DFT results

1. Ba2Rh2Ga (R-3m): r2SCAN meta-GGA lattice constant a 4.386 Å, c-axis lattice parameter 29.74 Å, calculated density 5.532 g/cc, avg. NN distance rNN 2.775 Å
2. tetragonal BeZnSnPbP4 (I-4): DFT (PBEsol) volume 21.4 A^3/atom
3. cubic CrIr3 (Pm-3m): HSE06 hybrid DFT (remark: doubtful) density of states within about 0.2 eV of the Fermi energy 0.492 states/eV per atom, spin polarization P close to the Fermi level 41.28 %, maximum local spin moment 2.882 Bohr magnetons
4. monoclinic Mg2Zn4S2Te3Se (C2): r2SCAN meta-GGA harmonic mean of the directional hole effective masses 0.362 m_e, highest zone-center phonon frequency of the computed cell 330.3 cm^-1, enthalpy of mixing ΔH_mix from the Imm2 end members MgZn2SSe2 and MgZn2STe2 -0.447 meV/atom
5. trigonal ordered AlAs0.5Sb0.5 (P3m1), at 0.5 gigapascals: r2SCAN meta-GGA volume 25.9 A^3/atom
6. monoclinic ordered Sc0.25In0.25Ga0.5N (C2/m): vdW-DF-cx (remark: doubtful: it includes the strain energy of another functional's geometry) formation enthalpy -0.76 eV per atom
7. Y2CuAg (Amm2): SOGGA formation enthalpy -0.23 eV per atom
8. TiSiO4 (Cmmm): r2SCAN meta-GGA (remark: doubtful) average κL at room temperature 25.93 W/(m K), average κL at room temperature (isotopically pure) 26.15 W/(m K)